DFT (PBEsol) predicts that AgRh3NiPt4 (Fmm2) has a DOS within ~0.4 eV of EF of 1.524 states/eV per atom, a spin polarization P close to the Fermi level of -10.36 %, a highest spin magnetic moment among all atomic sites of 0.718 μB and a mixing enthalpy with respect to Fmm2 AgRh3Pt5 and Fmm2 AgRh3Ni5 of -6.364 meV per atom.